Calculations on a single oxygen vacancy near the interface between (100)-oriented orthorhombic Hf0.5Zr0.5O2 and the amorphous Al2O3 beneath it (2.9 Å from interface 2 in a-Al2O3, coordinated by 3 Al) with DFT-HSE06 (remark: one site in one model; one charge is only metastable; the glass itself may hold the carrier; a lower structure may be missing; this method missed its lab check) yield a trap energy above the o-Hf0.5Zr0.5O2 valence band maximum, +2/+1 transition of 5.62 eV, a depth of the (+2/+1) trap level below the conduction band edge of orthorhombic Hf0.5Zr0.5O2 of -0.05 eV, a thermodynamic transition level ε(+2/+1) relative to the valence band maximum of amorphous Al2O3 of 5.25 eV and a (+2/+1) charge transition level below the CBM of amorphous Al2O3 of 0.19 eV.
Calculations on oxygen at an interstitial site near the junction of orthorhombic-phase Hf0.5Zr0.5O2(100) and amorphous SiO2 (0.4 Å into the orthorhombic Hf0.5Zr0.5O2 from interface 1, bonded to 1 Hf + 2 O at charge +2, bonded to 1 Hf + 1 Si + 1 Zr at charge -2) with HISS (remark: one site in one model; a metastable level in HSE06; the defect moves or rebonds away from this site; the same calculation in HSE06 missed its lab check) yield a trap energy above the o-Hf0.5Zr0.5O2 valence band maximum, +2/0 transition of 1.90 eV, a trap energy above the o-Hf0.5Zr0.5O2 valence band maximum, 0/-1 transition of 3.14 eV and a trap energy above the o-Hf0.5Zr0.5O2 valence band maximum, -1/-2 transition of 2.18 eV.